Calculated properties

Crystal; Symmetry; Case; Theory; Remark; Result
amorphous oxide with a metal composition of In:Ga:Zn = 2:3:1; -; "O atom (bonded to 1 In and 2 Ga; 3.08 Å from the defect) at an O vacancy holding two H (charge 0; as two H on metals; the missing O was bonded to 1 In and 2 Ga; nearest metals In at 1.9 Å, Ga at 2.0 Å, Ga at 2.5 Å, Ga at 3.2 Å and Ga at 3.6 Å)"; HSE06 on r²SCAN geometries; "such values missed their lab check; a learned potential made the glass; includes a lasting rearrangement of the glass"; NQCC C_Q for ¹⁷O 4.59 MHz
wurtzite aluminium nitride; P6₃mc, hexagonal; (Li_Al–V_N) defect complex, charge -2, spin 1/2, about Cs symmetry, nucleus: N with 4 Al at 1.88 to 1.90 Å, 1.9 Å from the atom with the most spin; HSE; -; "isotropic hyperfine parameter A_iso of ¹⁴N 17.5 MHz; axial part b of the ¹⁴N hyperfine interaction (A∥ = a_iso + 2b) 1.50 MHz; spin-up minus spin-down electron count in the atom's Voronoi cell 0.034 electrons; integrated s spin density inside the atomic PAW sphere 0.006 electrons; net p-electron spin within the atom's projector augmented-wave sphere 0.018 electrons"
bilayer of GaSe-type Ga2SSe (S-Ga-Ga-Se from the bottom) on SnS2 in AbC AbbA stacking; -; sites labeled bottom to top, uppercase for anions and lowercase for cations, strained to the same lattice parameter; HSE06 on r²SCAN+rVV10 geometries; not checked against measurements; "valence-band maximum (VBM) energy referenced to the upper vacuum level, at a fraction 0.21 of the path from Γ to K -6.374 eV; layer 1 character of the valence-band maximum (bottom layer = 1) 8 %; layer 2 character of the valence-band maximum (bottom layer = 1) 92 %; conduction band minimum at M relative to the top vacuum level -4.731 eV; wavefunction weight on layer 1 from the bottom at the conduction band edge E_c 98 %; wavefunction weight on layer 2 from the bottom at the conduction band edge E_c 2 %"
Ge(111) whose outermost Ge atoms each hold one H; -; reaction Ge-H* + TiCl4 → Ge-TiCl3* + HCl (ligand exchange on a hydrogen-ended surface), surface supercell of 1.25 nm²; r²SCAN+rVV10; not checked against measurements; "E_a from the adsorbed state 1.63 eV; E_TS relative to separated reactants 1.32 eV; backward barrier from the adsorbed products 0.62 eV; overall barrier height, largest energy difference between any state and a later, higher one, counting desorption 1.63 eV"
shorted capacitor of wurtzite Al0.67Sc0.33N (0001) on Ti-ended TiN(111) and under W(110); -; 8 cation planes thick, ordered alloy with zigzag chains of the rarer cation, rock-salt TiN and bcc W strained to fit the film, abrupt single-domain model, at the bottom electrode; r²SCAN+rVV10; "this method missed its lab check; the bottom electrode is strained by up to 5.6%; includes any change in the interface's bonding"; "switching-induced shift of the electron injection barrier (P away from minus toward the electrode) -1.13 eV; λ_eff of the electrode/film interface -0.044 Å"
excess Rh atom in non-crystalline Ta₂O₅; -; charge state 0, averaged over the lowest-energy site in each cell; r²SCAN; "not checked against measurements; a learned potential made the glass"; "solution energy relative to bulk Rh 2.32 eV; solution energy with a gas-phase Rh atom as reference -3.09 eV"
clean Rh(111); -; "band of the umbrella of CH3 bonded to two Rh (mixed with the antisymmetric deformation of CH3 bonded to two Rh; one mode per cell) at the reacting site after the step AlMe3 → AlMe2* + Me*, simulation cell of 1.0 nm²"; GGA-PBEsol; "such values missed their lab check in r2SCAN+rVV10; the product may have lower forms"; harmonic vibrational frequency 1278 cm^-1
alpha-quartz silicon(IV) oxide; -; Os_Si, charge +2, spin 1, about C2 symmetry, nucleus: O with 2 Si at 1.58 to 1.62 Å, 3.95 Å from the atom with the most spin, mean of 2 alike; PBEsol on HSE06 geometries; the ground state is unsure; "a_iso(¹⁷O) -0.28 MHz; anisotropic ¹⁷O hyperfine coupling constant b (A∥ = a + 2b) -0.75 MHz; quadrupolar coupling constant χ of oxygen-17 -5.18 MHz; spin-up minus spin-down electron count in the atom's Voronoi cell 0.008 electrons"
amorphous oxide with a metal composition of In:Ga:Zn = 5:1:3; -; "O atom (bonded to 4 In and 1 Zn; 3.39 Å from the defect) at interstitial H (charge -1; as a hydroxyl; nearest metals Zn at 2.3 Å, Zn at 2.4 Å, In at 2.5 Å, Zn at 2.7 Å and Ga at 2.8 Å)"; r²SCAN; "not checked against measurements; a learned potential made the glass; the structure isn't a minimum in HSE06; it may ionize in a larger cell; metals trap two of the electrons, and in HSE06 such forms are almost never as stable as charge +1; includes a lasting rearrangement of the glass; without the cell's charged background, about 0.2 eV higher per unit of positive charge; with the core hole its sign may differ"; "initial-state ΔBE(O 1s) vs. the O mean in the defect-free film 0.16 eV; initial-state chemical shift of the O 1s XPS binding energy from the same atom's defect-free value -0.20 eV"
polar orthorhombic ZrO₂ (space group 29) with cation-site Nd at 6.25% and compensating O vacancies on 1.56% of the O sublattice; -; (111) film, equibiaxial strain -2%, one SQS realization (Zr₃₀Nd₂O₆₃), lowest unconstrained path found for polarization switching in 32 f.u.; r²SCAN; not checked against measurements; polarization reversal barrier 27.9 meV per formula unit
aminated monoclinic HfO₂(001) slab with 3.8 NH₂ and 3.8 OH per nm², both in bridge sites; -; O atom (bonded to Ru, and to Hf of the surface) of intact adsorbed RuO4, θ = 0.95 nm⁻²; r²SCAN ΔSCF on r²SCAN+rVV10 geometries; "its lab check passed, but had no case like this; the surface is metastable, as it has a lower form"; O 1s XPS shift due to initial-state effects, measured from the substrate's own peak 3.05 eV
4H-SiC(0001) passivated with one OH group per surface silicon; -; "band of the torsion of OH bonded to Si (mixed with the motion of the slab's own bonds; 2 modes per cell) at the reacting site before the step O-H* + MoO2Cl2 → O-MoO2Cl* + HCl, simulation cell of 1.0 nm²"; r²SCAN+rVV10; "an idealized termination; less sure, as it couples to atoms that were held"; "harmonic vibrational frequency of the band's lowest mode 610 cm^-1; highest harmonic frequency in the band 618 cm^-1"
zinc-blende Si₀.₅Ge₀.₅; F4̄3m, cubic; Mnᵢ, an ordered alloy, charge +1, spin 2, about C3v symmetry, nucleus: Mn with 4 Si at 2.40 to 2.52 Å and 6 Ge at 2.81 to 2.83 Å, part of the defect and with the most spin; DD-PBE0 on HSE06 geometries; not checked against measurements; C_Q(⁵⁵Mn) -50.5 MHz
Sc on Hf's site in a stack of monoclinic HfO2(010) between Mo(110) electrodes with 5.6 more O per nm²; -; 3.2 Å from the electrode's outer plane at interface 1, in the monoclinic HfO2, at a site bonded to 7 O, 9.4×10¹³ per cm²; r²SCAN; "one site in one model; not checked against measurements"; E_f at the electrode's Fermi level vs. hcp Sc and hcp Hf -0.17 eV
BH₃ adsorbed on Ir(111) precovered with 2.5 Me-amd per nm²; -; 1.61 nm² cell, Me-amd: N,N'-dimethylacetamidinate; rev-vdW-DF2; -; "q_Bader(ads) -0.10 e; ΔΦ (after minus before adsorption) -0.06 eV; ω_max of the adsorbate (harmonic) 1869 cm^-1"
CoCl₂* → CoCl* + Cl* on the Si-terminated CoSi₂(111) surface with 5.4 CH₃/nm² preadsorbed; -; A = 1.12 nm²; harmonic transition-state theory on RPBE//rev-vdW-DF2; "the saddle has no imaginary mode on a rigid slab; the surface itself rearranges"; log10 of the unblocked reaction probability per gas-surface encounter at 300 °C (no blocking by the layer) 0.0